Computed values

Task: estimate the GGA-PBE result for alpha-AgK$_{2}$F$_{4}$.
Answer: D$_{calc}$ 3.36 g/cm³, decomposition energy ΔE$_{d}$ (compound minus competing phases) 18 meV/atom, cohesive energy 3.36 eV per atom and density of states at the Fermi level 0.29 per eV per atom

Task: estimate the r²SCAN result for NiTeO$_{4}$ (I4$_{1}$/a, #88).
Answer: D$_{calc}$ 6.31 g/cm³, decomposition energy ΔE$_{d}$ (compound minus competing phases) -53 meV/atom and cohesive energy 4.17 eV per atom

Task: estimate the r²SCAN result for NaAlSi3O8 (P2).
Answer: D$_{calc}$ 2.39 g/cm³ and cohesive energy 6.15 eV per atom
As measured, NaAlSi3O8 (albite, P-1) has a density of 2.6 g/cm³.

Task: estimate the r²SCAN result for MnCoPtAl (F-43m).
Answer: D$_{calc}$ 10.54 g/cm³, cohesive energy 5.02 eV per atom and density of states at the Fermi level 0.211 per eV per atom

Task: estimate the r2SCAN+rVV10 result for Bi4Te3Se3 (R-3m).
Answer: D$_{calc}$ 6.90 g/cm³, decomposition energy ΔE$_{d}$ (compound minus competing phases) 26 meV/atom and cohesive energy 2.92 eV per atom

Task: estimate the r2SCAN+U result for SrNiF6 (R-3).
Answer: D$_{calc}$ 4.03 g/cm³ and decomposition energy ΔE$_{d}$ (compound minus competing phases) 35 meV/atom

Task: estimate the r²SCAN result for In$_{4}$Co$_{2}$Y$_{3}$ (P-6, #174).
Answer: D$_{calc}$ 7.17 g/cm³, decomposition energy ΔE$_{d}$ (compound minus competing phases) 63 meV/atom, cohesive energy 3.91 eV per atom and density of states at the Fermi level 0.50 per eV per atom

Task: estimate the GGA-PBE result for LuCo2Si2 (I4/mmm).
Answer: D$_{calc}$ 8.16 g/cm³, decomposition energy ΔE$_{d}$ (compound minus competing phases) -76 meV/atom, cohesive energy 5.47 eV per atom and density of states at the Fermi level 0.52 per eV per atom

Q: What does r²SCAN give for ordered Mg$_{0.5}$Hg$_{0.5}$ (P6$_{3}$/mmc, #194)?
A: The D$_{calc}$ is 8.54 g/cm³, the cohesive energy is 1.26 eV per atom and the density of states at the Fermi level is 0.34 per eV per atom.

Q: What does r²SCAN give for Co$_{2}$Ta (Fd-3m, #227) (nonmagnetic calculation)?
A: The D$_{calc}$ is 13.42 g/cm³, the cohesive energy is 5.85 eV per atom and the density of states at the Fermi level is 1.74 per eV per atom.
In experiments on Co2Ta (α, MgZn2 type, P63/mmc), the density is 12.73 g/cm³ (X-ray density, X-ray diffraction).

Q: What does r²SCAN give for Os$_{3}$ScB$_{4}$ (Pmmn, #59)?
A: The D$_{calc}$ is 12.83 g/cm³, the cohesive energy is 7.09 eV per atom and the density of states at the Fermi level is 0.25 per eV per atom.

Q: What does r²SCAN give for Pr$_{2}$SiO$_{4}$CN$_{2}$ (P-1, #2)?
A: The D$_{calc}$ is 5.05 g/cm³ and the decomposition energy ΔE$_{d}$ (compound minus competing phases) is -27 meV/atom.

Q: What does r²SCAN give for baddeleyite-type NbON (P2$_{1}$/c, #14)?
A: The D$_{calc}$ is 6.35 g/cm³ and the decomposition energy ΔE$_{d}$ (compound minus competing phases) is -68 meV/atom.

Task: estimate the GGA-PBE result for Mn3Fe3Si2 (I213).
Answer: D$_{calc}$ 7.02 g/cm³, decomposition energy ΔE$_{d}$ (compound minus competing phases) 96 meV/atom, cohesive energy 4.69 eV per atom and density of states at the Fermi level 0.59 per eV per atom

Q: What does r²SCAN give for GaMg$_{2}$CaN$_{3}$ (P6$_{3}$/mmc, #194)?
A: The D$_{calc}$ is 3.78 g/cm³, the decomposition energy ΔE$_{d}$ (compound minus competing phases) is 98 meV/atom and the cohesive energy is 4.05 eV per atom.

Q: What does r²SCAN give for Mo$_{4}$K$_{2}$O$_{11}$ (R-3c, #167)?
A: The D$_{calc}$ is 5.19 g/cm³, the decomposition energy ΔE$_{d}$ (compound minus competing phases) is 102 meV/atom, the cohesive energy is 5.36 eV per atom and the density of states at the Fermi level is 0.22 per eV per atom.